First-principles data

crystal; symmetry; system; method; remark; result
4H-germanium; -; -1.5% biaxial strain parallel to (0001); rSCAN; -; "strain energy 6.254 meV atom⁻¹; half-trace of the in-plane stress tensor (compression negative) -2.967 GPa"
Hf2ZrTiN4; Cm; +3% biaxial strain parallel to (001); LDA; -; V/N 11.2 A^3/atom
InGaPSb; Cm; -; LDA; doubtful; mean density of states in a window of roughly ±0.2 eV centred on E_F 0.077 states/eV per atom
CCOC (Ca2CuO2Cl2); I4/mmm; +2.4% biaxial strain parallel to (001); PBEsol; -; "mean density of states in a window of roughly ±0.2 eV centred on E_F 0.146 states/eV per atom; strain energy 10.70 meV atom⁻¹; half-trace of the in-plane stress tensor (compression negative) 4.536 GPa"